Calculated properties

OH-terminated amorphous SiO2 (4.1 OH nm⁻²), reaction O-H* + Hf(NMe2)4 → O-Hf(NMe2)3* + HNMe2 (Hf(NMe2)4 = tetrakis(dimethylamido)hafnium) at a full inhibitor layer of dichlorodimethylsilane (bound by SiMe2Cl2 + H* → SiC2H6Cl* + HCl; 2.8 per nm²), 1.45 nm² of surface per supercell by optB88-vdW//r2SCAN+rVV10 (remark: not checked against measurements; from a constrained structure, not a true saddle; one patch of a glass that a learned potential made; the slab has a lower form) -> apparent activation energy relative to the separated reactants -0.77 eV, transition-state energy relative to the adsorbed state 0.15 eV